Task: estimate the HSE06 on r2SCAN geometries result for the 24 In atoms in amorphous phase of InGaZnO4 (3 K/ps quench) (defect-free, quenched sample 2) (remark: such values missed their lab check, which had only other elements; a learned potential made the glass).
Answer: mean absolute ¹¹⁵In quadrupolar coupling constant C_Q over all sites 225 MHz, ¹¹⁵In QCC C_Q (mean magnitude over the 10 atoms with an oxygen coordination number of 5) 220 MHz and ¹¹⁵In QCC C_Q (mean magnitude over the 11 atoms with an oxygen coordination number of 6) 208 MHz